Calculated properties

crystal & space group & system & experimental value & theory & remark & result \\
\hline
ordered Sn$_{0.125}$Si$_{0.875}$ & P3m1 & - & - & r2SCAN & - & density of states within about 0.2 eV of the Fermi level 0.059 states/eV per atom \\
Fe$_{2}$Co$_{2}$N & P4/mmm & under an applied pressure of 5 GPa & - & PBE & doubtful & spin polarisation near the Fermi level -48.52 % \\
YScSi2O7 & C2 & +3.6% biaxial strain in the (001) plane & - & PET-MAD-S 1.6 (machine-learned potential) & - & volume 12.6 Å³/atom \\
CuAu-I ordered In$_{0.5}$Ga$_{0.5}$As & P$\bar{4}$m2 & -0.8% isotropic strain within the (001) plane & - & CHGNet 0.3.0 (machine-learned potential) & - & volume 26.6 Å³/atom \\
GeC$_{3}$O$_{8}$ & C2 & biaxially strained by +4.5% in the (001) plane, cell otherwise fixed & - & GLLB-SC & - & hole mass (harmonic mean over directions) 2.514 m_e \\
Br$_3$Ce$_2$Cl$_3$ & Pm & uniaxial strain ∥ [010]: -3.6% & - & PBE+D3 & - & largest spin moment on one atom 0.951 μB \\
1T-WS2 & P-3m1 & - & WS2 (hexagonal, P63/mmc): formation enthalpy = -259.4 kJ/mol (298 K) & r2SCAN+rVV10 & doubtful: it includes the strain energy of another functional's geometry & energy of formation -0.65 eV/atom \\
YScAlN3 & I4mm & at 3 GPa & - & PBEsol & - & theoretical band gap 0.21 eV \\